Calculated properties

Task: estimate the r2SCAN+U result for Co2Te3O8 (C2/c).
Answer: NN Te–O separation 1.88 angstrom and NN Co–O separation 2.03 angstrom

Q: What does r2SCAN give for ZnSc4N3 (P63/mmc)?
A: The NN Sc–N separation is 2.18 angstrom and the NN Zn–Sc separation is 2.99 angstrom.

Q: What does r2SCAN+U give for CoSnO3 (cobalt tin oxide) (R3c)?
A: The NN Co–O separation is 2.04 angstrom and the NN Sn–O separation is 2.04 angstrom.

Task: estimate the r2SCAN+rVV10 result for Cs2LiScI6 (cesium lithium scandium iodide) (P-3m1).
Answer: NN Sc–I separation 2.88 angstrom, NN Li–I separation 2.94 angstrom and NN Cs–I separation 4.08 angstrom